Calculated properties

interstitial O at the asymmetric 53° (12 -10 -2 3)/(-4 -6 10 13) grain boundary in hcp Ru, site no. 65 of 161 in order of increasing energy from a machine-learning potential, 0.77 solutes per nm²
functional: DFT-r2SCAN
remark: not checked against measurements
solute energy relative to that at its most favourable site in bulk Ru (negative values indicate a segregation tendency): -1.17 eV